## gaseous Re(CO)5
PBE0-D3(BJ) results
r_min(Re–C), centre to ligand: 1.908 Å
r_max(Re–C), central atom to ligand: 1.990 Å
intrinsic atomic orbital charge on the central Re: 0.42 e
central-atom Re charge from Bader charge analysis: 1.19 e

## amorphous-phase InGaZnO4, O atom (bonded to 2 Ga and 1 Zn; 3.16 Å from the defect) at an O vacancy (charge +2; the missing O was bonded to 1 Ga and 2 Zn; nearest metals Zn at 2.6 Å, Zn at 2.8 Å, Zn at 2.9 Å, Ga at 2.9 Å and Ga at 3.5 Å)
r²SCAN results
remark: not checked against measurements; a learned potential made the glass; without the cell's charged background, about 0.2 eV higher per unit of positive charge; with the core hole its sign may differ
initial-state O 1s core-level shift (CLS) from the mean O binding energy in the defect-free film: 0.44 eV
O 1s binding energy shift without final-state effects, relative to the same atom in the absence of the defect: 0.04 eV

## amorphous HfO2 with 6.7 OH per nm², reaction [C6H6N]* + Hf(MeCp)2Me(OMe) → Me* + [C6H6N]Hf(MeCp)2(OMe) (Hf(MeCp)2Me(OMe) = methoxo(methyl)bis(methylcyclopentadienyl)hafnium) at a full inhibitor layer of aniline (bound by aniline + OH* → C6H6N* + H2O; 4.2 per nm²), less one molecule per cell,, 1.19 nm² cell
optB88-vdW//r²SCAN+rVV10 results
remark: not checked against measurements; one patch of a glass that a learned potential made
apparent activation energy relative to the separated reactants: 1.15 eV
ETS − EIS, with the adsorbed state as initial state (IS): 2.28 eV
reaction energy before product desorption, relative to the separated reactants: -0.60 eV
energy of the separated products relative to the separated reactants: 0.74 eV

## epitaxial Au strained to the in-plane lattice of Re(0001), 1 monolayer
r²SCAN+rVV10 results
workfunction: 5.26 eV
d_min(first layer–Re_sub): 2.93 Å
q_Bader per atom (first layer): -0.17 e
abs(ms) per atom in the topmost layer, Hirshfeld partitioning: 0.00 μB
surface d-band center vs. EF, top layer: -4.15 eV

## near-interfacial V_O in an amorphous ZrO2/Al2O3 bilayer, both layers amorphous, 0.1 Å into the amorphous Al2O3 from interface 1, total charge +2, reaction: H in the O vacancy + H on a nearby anion → the vacancy + H2
HISS results
remark: one path at one site in one model; not checked against measurements
activation barrier in the forward direction: 1.35 eV
barrier height for the reverse reaction: 0.44 eV
reaction energy: 0.90 eV

## monoclinic HfO4Zr (Pc, no. 7), V(O), on the O sublattice with 2 Hf and 2 Zr neighbours, average bond length 2.19 Å, total magnetization 0 μB for q = 0 and 1 μB for q = -1, in a metastable structure at q = 0
HISS results
remark: such values missed their lab check
relaxation energy in charge state 0, from the equilibrium geometry of charge state -1: 0.93 eV
Huang-Rhys parameter for charge state 0, from the relaxed geometry of charge state -1: 23
energy of the effective phonon mode at charge 0, 1D configuration coordinate for the 0/-1 transition: 32 meV
relaxation energy in charge state -1, from the equilibrium geometry of charge state 0: 0.80 eV
Huang-Rhys parameter for charge state -1, from the relaxed geometry of charge state 0: 20
energy of the effective phonon mode at charge -1, 1D configuration coordinate for the 0/-1 transition: 31 meV

## cubic AsGa, O(As)–V(Ga) center, charge -1, spin 1/2, about Cs symmetry, nucleus: Ga with 4 As at 2.44 to 2.47 Å, 2.44 Å from the atom with the most spin, mean of 2 alike
HSE results
remark: the isotropic part lacks core polarization
isotropic hf interaction constant a of ⁶⁹Ga: -34.6 MHz
⁶⁹Ga anisotropic hyperfine parameter b (A∥ = a + 2b): 1.84 MHz

## hexagonal Au5Sr (P6/mmm, no. 191)
r²SCAN + SOC results
remark: not checked against measurements
AFS (sum of spin-up and spin-down): 21.0 Å⁻²
average Fermi velocity: 9.05 ×10⁵ m/s
g(EF), electronic density of states per atom at the Fermi level: 0.344 states/(eV atom)

## short-circuited Pt(111)/wurtzite Al0.67Sc0.33N(0001)/Pt(111) capacitor, 8 cation planes thick, ordered alloy with zigzag chains of the rarer cation, fcc Pt strained to fit the film, abrupt single-domain model, with 1/3 H added for each outermost cation at its top interface
PBEsol on r²SCAN+rVV10 geometries results
remark: not checked against measurements
change in mean electron barrier of both interfaces on polarization reversal (Pup − P_down): -0.09 eV
Eup − E_down per unit area: 0.16 J m⁻²

## hydroxylated (0001) surface of α-Al2O3 with a bridging OH density of 15.3 nm⁻², reaction O-H* + W(NtBu)2(NMe2)2 → O-W(NtBu)2(NMe2)* + HNMe2 (first ligand exchange), periodic surface cell, 1.37 nm²
HSE06-D3(BJ)//r²SCAN+rVV10 results
remark: not checked against measurements; other bonds change too
overall reaction energy, from separated reactants to separated products: -1.75 eV
pre-desorption reaction energy, from separated reactants to adsorbed products: -0.85 eV

## adsorbate-free Si(001)-(2x1), gain peak (mostly the symmetric Si-H stretch of SiH2 bonded to C and Si) in the infrared difference spectrum (after less before, reacting groups only, field normal to the surface, 20 cm-1 line width) of the step Si2H6(g) → Si2H5* + H* (at the two atoms of one dimer (bare Si and bare C)), supercell cross-section 2.4 nm²
r²SCAN+rVV10 results
remark: the product may have lower forms
band position (harmonic approximation): 2172 cm^-1

## cyclo-C(CC)CCH(O)CHCHCH adsorption structure on Mo(111)
rev-vdW-DF2 results
remark: this method missed its lab check
E_f [CH4(g)/H2O(g)/H2(g) reference]: 6.71 eV